Computed values

B4 C4 La1 Sc1 (P4/m)
functional: MS2
remark: doubtful: it includes the strain energy of another functional's geometry
heat of formation: -0.40 eV per atom

Co1 Ge4 Ir1 Ni2 (Pm)
functional: DFT (PBEsol)
electronic density of states near the Fermi level (within about 0.2 eV): 0.327 states/eV per atom